Simulation summary

| Crystal | Space group | Case | Functional | Remark | Result |
|---|---|---|---|---|---|
| Al(CH3)F2 adsorbed on Mo(111) | - | - | detailed balance with unit sticking on r²SCAN+rVV10//rev-vdW-DF2 | the same calculation in rev-vdW-DF2 missed its lab check on binding energies | log10 of the desorption rate constant in s⁻¹ at 200 °C -19.7; log10 of the desorption rate constant in s⁻¹ at 300 °C -13.2; log10 of the desorption rate constant in s⁻¹ at 400 °C -8.6 |
| Mo(NH2)(PF3)* decomposition to Mo(NH)(PF3)* + H* over Mo/N-terminated β-Mo2N(001) | - | - | harmonic transition-state theory on r²SCAN+rVV10//rev-vdW-DF2 | the same calculation in rev-vdW-DF2 missed its lab check on barriers | decadic logarithm of the forward rate coefficient in s⁻¹ at 200 °C 2.8; decadic logarithm of the forward rate coefficient in s⁻¹ at 300 °C 4.6; decadic logarithm of the forward rate coefficient in s⁻¹ at 400 °C 5.9; log₁₀(k_−1/s⁻¹), reverse step, per site with θ = 1 for each reacting adsorbate, T = 300 °C 1.9 |
| (101)-oriented α-cristobalite SiO2 with 4.9 single surface silanol groups per square nanometer | - | etch step (*O)2SiF2 + CF4(g) → (*O)SiF3 + *OCF3 (CF4 breaking the Si-O back bond; once the site has reacted with 1 HF), supercell cross-section 1.63 nm² | transition-state theory on r²SCAN+rVV10 | this method missed its lab check on barriers | log10 of the rate of passage through the TS in s⁻¹ per free site from the gas-phase reactant at 1 Torr and 25 °C -47.7; log10 of the rate of passage through the TS in s⁻¹ per free site from the gas-phase reactant at 1 Torr and 250 °C -26.7; log10 of the rate of passage through the TS in s⁻¹ per free site from the gas-phase reactant at 1 Torr and 600 °C -15.3; log10 of the rate constant in s⁻¹ for reaction from the adsorbed state at 25 °C -41.3; log10 of the rate constant in s⁻¹ for reaction from the adsorbed state at 250 °C -18.9; log10 of the rate constant in s⁻¹ for reaction from the adsorbed state at 600 °C -6.9 |
| gaseous RuBr2(CO)3⁺ | - | cation of: dibromotricarbonylruthenium | ωB97M-V//ωB97X-D3(BJ) | - | multiplicity of the most stable spin state 2 |
| gaseous TeO2Cl | - | name: chlorodioxotellurium | PBE0-D3(BJ)//ωB97X-D3(BJ) | not checked against measurements | VIE 10.64 eV; adiabatic ionization energy (rearranged cation) 9.57 eV; vertical electron affinity 3.97 eV; first VDE of the corresponding monoanion 4.45 eV |
| decomposition of chemisorbed or physisorbed SiFI3 to surface-bound SiI3 and F on Ni/Si-terminated NiSi(111) | - | - | RPBE//rev-vdW-DF2 | the path may rise further; only an estimate, as no saddle converged; further bonds break past the saddle; the reactant is unbound in this method, so this means little | activation energy from the adsorbed reactant 0.54 eV |
| 2×1-reconstructed Si(100) with both atoms of each dimer terminated by one H apiece | - | reaction PH3 → PH2* + H* (opening one of the surface's Si-Si bonds), simulation cell cross-section 1.18 nm² | HSE06-D3(BJ)//r²SCAN+rVV10 | r2SCAN+rVV10 missed its lab check on barriers | activation barrier relative to the adsorbed state 1.47 eV; apparent activation energy relative to the separated reactants 1.16 eV |
| the gas-phase reaction CH3I → CH3 + I | - | - | a collision-limit estimate on ωB97M(2)//PBE0-D3(BJ) | not checked against measurements | log10 of an upper bound on the high-pressure rate constant in s⁻¹ at 200 °C -9.6; log10 of an upper bound on the high-pressure rate constant in s⁻¹ at 300 °C -5.0; log10 of an upper bound on the high-pressure rate constant in s⁻¹ at 400 °C -1.8 |
| isolated slab with 5 metal-atom layers built from bulk ferroelectric Pca21 Hf0.5Zr0.5O2 in the (111) orientation | - | c as the polar axis, Hf layers alternating with Zr layers, 45 Å² surface cell with 2 H⁺ bound to the negative side and 2 OH⁻ to the positive side | one-shot HSE06 on r²SCAN+rVV10 orbitals and geometries | not checked against measurements; it may have no barrier to the lower form; sensitive to the arrangement of H; only metastable; the k-mesh can miss a band edge | ionization potential (IP) on the positive-polarization side 6.48 eV; ionization energy of the negative polar surface 6.20 eV; electron affinity (positive polarization face) 1.24 eV; electron affinity (EA) on the face with negative polarisation charge 0.96 eV; calculated E_g (counting any surface states) 5.2 eV |
| gaseous (3-aminopropyl)triethoxysilane (APTES) | - | Si atom (bonded to 3 O and C), gas phase, single molecule | HSE06 ΔSCF on r²SCAN+rVV10 geometries | - | Si 2p3/2 binding energy (referenced to the vacuum level, calibrated to one measured line) 106.88 eV; Si 2p3/2 XPS peak shift in binding energy, referenced to Si with 4 bonded H neighbours in SiH4 vapour -0.22 eV |
| Nb3In | Pm-3n, #223 | crystal structure from r2SCAN | r²SCAN + Boltzmann transport with a constant mean free path | this method missed its lab check; the lattice has imaginary phonons at 295 K in one or more functionals; the mean Hall coefficient's sign depends on the scattering that is assumed; the bands' parts of the mean Hall coefficient nearly cancel, so unequal scattering could change even its sign | low-field Hall coefficient R_0 at T = 295 K -0.558 ×10⁻¹⁰ m³/C |
| gas-phase dissociation SnF4(NMe3)⁻ → SnF3(NMe3) + F⁻ | - | - | ωB97M-V//ωB97X-D3(BJ) | not checked against measurements | 0 K dissociation energy 2.88 eV |